compound, system, method, remark, "minimum removal energy over the sites sampled, any ligands coming from the surface [eV]"
"HF/β-Si3N4(0001) (reconstructed, initially bare, HF coverage 4.7 nm⁻²)", "removal of one surface atom as NH3(g), surface area of 1.50 nm² per cell", HSE06//r2SCAN+rVV10, "not checked against measurements; a rebuilt layer, which a real surface needn't reach; an upper bound", 5.88
"originally adsorbate-free Ge(100) with buckled dimer rows in p(2×2) order, with 7.8 I nm⁻² added by adsorption", "removal of one surface atom as GeI2(g), surface area of 1.28 nm² per cell", RPBE//r2SCAN+rVV10, "not checked against measurements; a rebuilt layer, which a real surface needn't reach; an upper bound", -0.43
"reconstructed hydroxylated tetragonal SrTiO3(001) with SrO termination, μ2-OH bridging two Sr plus lattice OH, after substitution of 6.6 OH/nm² by F", "removal of one surface atom as TiF4(g), surface area of 1.21 nm² per cell", HSE06//r2SCAN+rVV10, not checked against measurements; an upper bound, 7.68
initially clean α-Al2O3(0001) slab in which 7.3 oxygen atoms per nm² have each been exchanged for 2 F, "removal of one surface atom as AlF3(g), surface area of 1.37 nm² per cell", rev-vdW-DF2//r2SCAN+rVV10, "not checked against measurements; a rebuilt layer, which a real surface needn't reach; an upper bound", 2.49
pristine 4H-SiC(11-20) slab after HCl adsorption at 7.5 per nm², "removal of one surface atom as SiCl4(g), surface area of 1.07 nm² per cell", r2SCAN+rVV10, not checked against measurements; an upper bound, 9.48
"Si(111), with one OH on each top Si atom, after replacing 5.2 OH per nm² by Cl", "removal of one surface atom as SiCl4(g), 1.15 nm² cell", rev-vdW-DF2//r2SCAN+rVV10, not checked against measurements; an upper bound, 6.10